First-principles data

La4MgAg3 (space group Pmmm) / r²SCAN / real part of the dielectric function at 633 nm -4.3 / imaginary part of the dielectric function at 633 nm 14
AlSc₆As₂ (space group P-62m, #189) / r²SCAN / real part of the dielectric function at 633 nm 1.3 / imaginary part of the dielectric function at 633 nm 19
RuLaGeSi₂ (space group I4mm, #107) / r²SCAN / real part of the dielectric function at 633 nm 0.54 / imaginary part of the dielectric function at 633 nm 25
Ru₄FeV₅ (space group P4/mmm, #123) / r²SCAN / real part of the dielectric function at 633 nm 7.9 / imaginary part of the dielectric function at 633 nm 31
La4IrCu (space group P21/m) / r²SCAN / real part of the dielectric function at 633 nm -9.9 / imaginary part of the dielectric function at 633 nm 15
Ca2Pd4InAs3 (space group P-4m2) / r²SCAN / real part of the dielectric function at 633 nm -6.8 / imaginary part of the dielectric function at 633 nm 9.6
Mn2Co2RhIrAl2 (space group P-4m2) / r²SCAN / real part of the dielectric function at 633 nm 11 / imaginary part of the dielectric function at 633 nm 18
Y2NiAu (space group Amm2) / r²SCAN / real part of the dielectric function at 633 nm -4.0 / imaginary part of the dielectric function at 633 nm 17
InAg₉Mg₂ (space group P4/mmm, #123) / r²SCAN / real part of the dielectric function at 633 nm -15 / imaginary part of the dielectric function at 633 nm 3.9
Pd₂La₃Ge₃ (space group Cmcm, #63) / r²SCAN / real part of the dielectric function at 633 nm 4.3 / imaginary part of the dielectric function at 633 nm 15
Ga₃Zn₄AgLa₂ (space group P-4m2, #115) / r²SCAN / real part of the dielectric function at 633 nm 0.17 / imaginary part of the dielectric function at 633 nm 20
ScZr2InC (space group P4/mmm) / r²SCAN / real part of the dielectric function at 633 nm 18 / imaginary part of the dielectric function at 633 nm 16